{"compound": "Ba3Ti2O7", "space_group": "Fmm2", "system": "at 2.5 GPa", "method": "MACE-MPA-0 (machine-learned potential)", "volume per atom [Å³ per atom]": 14.5}
{"compound": "NaSr2InI5Br", "space_group": "P1", "method": "r²SCAN", "density [g/cm³]": 3.891, "average nearest-neighbour interatomic distance [Å]": 3.179, "cell length a [Å]": 8.181, "b-axis lattice constant [Å]": 8.286, "unit-cell parameter c [Å]": 8.684, "mean interatomic distance between bromine and its 4 nearest neighbouring atoms [Å]": 3.152}